First-principles data

| compound | symmetry | case | functional | remark | result | experiment |
|---|---|---|---|---|---|---|
| intermetallic CaCu2Al2(100) | #129 | slab thickness = 4.1 Å | AM05 | - | theoretical band gap 0.0 eV | - |
| MgRhCuSn | F-43m | - | optB86b-vdW | - | density of states N(E) averaged over approximately EF ± 0.4 eV 0.419 states/eV per atom | - |
| HfSi2C3 | #156 | Ta at the Si position (site 3 of 4), 1 in every 16 substituted | r²SCAN+rVV10 | doubtful: the result may have an error that comes from the set-up or the analysis | highest spin moment of any atom 0.066 Bohr magnetons | - |
| intermetallic SrRu2IrGa4 | #166 | - | SCAN+rVV10 | - | density of states N(E) averaged over approximately EF ± 0.4 eV 0.492 states/eV per atom | - |
| L12-ordered Fe3Pt | - | Co at the Pt position, 1 in every 8 substituted | HSE | - | density of states N(E) averaged over approximately EF ± 0.4 eV 0.398 states/eV per atom; spin polarisation near the Fermi level -55.53 %; M_tot per cell 79.25 Bohr magnetons; highest spin moment of any atom 3.297 Bohr magnetons | - |
| titanium cobalt germanide TiCo4Ge6 | #121 | (001) facet, slab thickness = 12.7 Å | r²SCAN | - | work function φ 5.1 eV | - |
| stibnite Sb2S3 | - | As at the Sb position (3-fold site), 1 in every 16 substituted | r²SCAN+D3(BJ) | - | theoretical largest eigenvalue gap in the neighborhood of the Fermi level 1.424 eV; theoretical E_gap (HOMO-LUMO) 1.424 eV | undoped Sb2S3 (Pnma): band gap = 1.78 eV (direct) |
| TaW6 | R-3 | - | GGA-PBEsol | - | formation energy per atom -0.1 eV per atom | - |